1. (101) surface of α-cristobalite SiO<sub>2</sub> with 4.9 Q³ silanols/nm², band of the O-H stretch of weakly hydrogen-bonded OH bonded to Si (the higher in wavenumber of 2 such; 3 modes per cell) at the reacting site before the step O-H* + HfBr4 → O-HfBr3* + HBr, 1.6 nm² cell: r2SCAN+rVV10 (remark: such values missed their lab check in r2SCAN+rVV10) harmonic wavenumber (intensity-weighted mean) 3772 cm-1, harmonic wavenumber with D in place of H 2747 cm-1